GGA-PBEsol run on SrCaO2 (P-3m1) (remark: without LO-TO splitting) finished: highest optical phonon frequency at Γ = 512 cm^-1
EAM (force field) run on orthorhombic Co2Ag3Ni3 (Amm2) (remark: without LO-TO splitting) finished: highest optical phonon frequency at Γ = 256 cm^-1
MACE-MPA-0 (machine-learned potential) run on rhombohedral CuGaTi2Se6 (R3) (remark: without LO-TO splitting) finished: highest optical phonon frequency at Γ = 215 cm^-1
PET-OMat-S (machine-learned potential) run on monoclinic PdCo6 (C2/m) (remark: without LO-TO splitting) finished: highest optical phonon frequency at Γ = 253 cm^-1